First-principles data

Formula, Space group, Case, Method, Nearest Cl–Ir separation [Å], Distance from Cl to the nearest ideal Ir lattice site [Å]
iridium, "Fm-3m, #225", "Cl interstitial defect (Cl_i), energetically preferred site, Cl with 4 neighboring Ir", DFT-r2SCAN, 2.08, 1.67